When PtCoO2 in R-3m (delafossite structure, in shear on (0001) along [01-10], other stresses relaxed) is calculated with r2SCAN, the distance between the Pt-O neighbours that the load stretches most (at 36.8% shear strain) is 2.161 Å, the distance between the Pt-O neighbours that the load stretches most (at 38.5% shear strain) is 2.202 Å and the distance between the Pt-O neighbours that the load stretches most (at 42% shear strain) is 2.424 Å.